First-principles data

crystal & case & theory & remark & result \\
\hline
reaction Ru(hfac)2(CO)2* → Ru(hfac)(CO)2* + hfac* on Ru(0001) precovered with 5.0 O per nm² & 1.59 nm² cell, hfac: hexafluoroacetylacetonate & optB88-vdW//rev-vdW-DF2 & the same calculation in rev-vdW-DF2 missed its lab check on clean surfaces' barriers; the barrier may be too high, as the path starts above the reactants' lowest state; DFT didn't follow the whole path & activation barrier relative to the adsorbed reactant 1.16 eV \\
H loss from adsorbed N$_2$H$_4$ to give NH$_2$NH* and H* on Ir(211) after preadsorption of 1.6 C5H5 per nm² & supercell area of 1.82 nm² & RPBE//rev-vdW-DF2 & - & activation barrier relative to the adsorbed reactant 0.69 eV; E$_a$ of the reverse step, with the products adsorbed apart as the reference 1.41 eV \\
the reaction AlI* → Al* + I* on Al-terminated Al3Ta(110) precovered with 17.2 Al per nm² & 1.4 nm² cell & rev-vdW-DF2 & this method missed its lab check on clean surfaces' barriers; the surface itself rearranges & activation barrier relative to the adsorbed reactant 0.39 eV; E$_a$ of the reverse step, with the products adsorbed apart as the reference 0.29 eV; E$_a$,app (from the gas-phase reactant) -1.36 eV \\
reaction Rh(EtCp)(chd)* → Rh(EtCp)* + chd* on Rh(100) & chd: 1,3-cyclohexadiene & r2SCAN+rVV10//rev-vdW-DF2 & the same calculation in rev-vdW-DF2 missed its lab check; the path may rise further; only an estimate, as no saddle converged & activation barrier relative to the adsorbed reactant 0.20 eV; E$_a$,app (from the gas-phase reactant) -2.13 eV \\
SiCl$_4$* dissociation to SiCl$_3$* + Cl* on the (112) face of Si-terminated tetragonal MoSi$_2$ carrying 8.1 CO per nm² & supercell area of 1.24 nm² & RPBE//rev-vdW-DF2 & the surface itself rearranges; the layer rearranges into a lower form than its reference; an adsorbed state may be short-lived; the layer has a lower arrangement that the search missed; counts from the reactant's rearranged layer; the top may be too high, as its layer is in a higher form than the reactant's; may include a further rebuilding of the surface; the reactant is unbound in this method, so this means little & activation barrier relative to the adsorbed reactant 1.50 eV \\
Ti(CH$_3$)Cl$_3$* → Ti(CH$_2$)Cl$_3$* + H* on Si-terminated C54-TiSi$_2$(111) with 17.6 Ti/nm² preadsorbed & supercell area of 1.36 nm² & RPBE//rev-vdW-DF2 & the program warned about an electronic state; it may split as it lands & activation barrier relative to the adsorbed reactant 0.44 eV \\
reaction Al(N(CH3)2)2(acac)* → Al(N(CH3)2)2* + acac* on Al-terminated NiAl(100) & acac: acetylacetonate & optB88-vdW//rev-vdW-DF2 & the same calculation in rev-vdW-DF2 missed its lab check; DFT didn't follow the whole path & activation barrier relative to the adsorbed reactant 1.09 eV; E$_a$,app (from the gas-phase reactant) -3.18 eV \\
Ti(CH$_3$CH(CH$_3$)O)3* → Ti(CH$_3$CH(CH$_3$)O)2* + CH$_3$CH(CH$_3$)O* on the Si/Ti-terminated Ti$_5$Si$_3$(0001) surface & - & RPBE//rev-vdW-DF2 & the program warned about an electronic state & activation barrier relative to the adsorbed reactant 0.53 eV \\
surface dissociation step Hf(NH$_3$)I$_3$* + * → Hf(NH$_2$)I$_3$* + H* on Hf/N-terminated HfN(100) & - & r2SCAN+rVV10//rev-vdW-DF2 & the same calculation in rev-vdW-DF2 missed its lab check; the barrier may be too low, as DFT didn't follow the whole path & activation barrier relative to the adsorbed reactant 0.36 eV \\
Ta(CH$_3$OH)(CH$_3$O)$_3$N* → Ta(CH$_3$O)$_3$N* + CH$_3$OH* on the N-terminated ε-TaN(10$\bar{1}$1) surface & - & rev-vdW-DF2 & this method missed its lab check & activation barrier relative to the adsorbed reactant 0.32 eV \\
surface reaction MoCl$_5$(a) → MoCl$_4$(a) + Cl(a) on the Si termination of Mo$_3$Si(110) in the presence of 8.9 preadsorbed Si atoms per nm² & supercell area of 1.35 nm² & RPBE//rev-vdW-DF2 & it may split as it lands; further bonds break past the saddle & activation barrier relative to the adsorbed reactant 0.56 eV \\
the reaction TaF5* → TaF4* + F* on Si-terminated TaSi2(10-12) precovered with 13.8 H per nm² & 1.53 nm² cell & optB88-vdW//rev-vdW-DF2 & the same calculation in rev-vdW-DF2 missed its lab check on clean surfaces' barriers; the layer rearranges into a higher form than its reference, and a lower one may exist & activation barrier relative to the adsorbed reactant 0.88 eV; E$_a$,app (from the gas-phase reactant) 0.16 eV \\
reaction Al(C2H5)2(EtCp)* → Al(C2H5)(EtCp)* + C2H5* on Al/Ir-terminated IrAl(110) & - & rev-vdW-DF2 & this method missed its lab check; an adsorbate's ring lies on the surface, and has nearly left its metal & activation barrier relative to the adsorbed reactant 0.52 eV \\
O loss from adsorbed HCOOH to give CHOH* and O* on Mo(321) after preadsorption of 2.4 C5H5 per nm² & supercell area of 1.67 nm² & r2SCAN+rVV10//rev-vdW-DF2 & the same calculation in rev-vdW-DF2 missed its lab check on clean surfaces' barriers; the layer has a lower arrangement that the search missed & activation barrier relative to the adsorbed reactant 0.30 eV; E$_a$ of the reverse step, with the products adsorbed apart as the reference 1.49 eV \\
reaction CN* → C* + N* on Al/Co-terminated CoAl(110) precovered with 4.4 N per nm² & supercell area of 0.91 nm² & RPBE//rev-vdW-DF2 & the surface itself rearranges & activation barrier relative to the adsorbed reactant 2.06 eV; change in transition-state energy from the clean surface, with both energies relative to the gas 0.31 eV \\
reaction Pt(MeCp)(CH3)2* → Pt(CH3)2* + (MeCp)* on Si-terminated PtSi(011) (axes b < a < c) & - & optB88-vdW//rev-vdW-DF2 & the same calculation in rev-vdW-DF2 missed its lab check & activation barrier relative to the adsorbed reactant 0.33 eV \\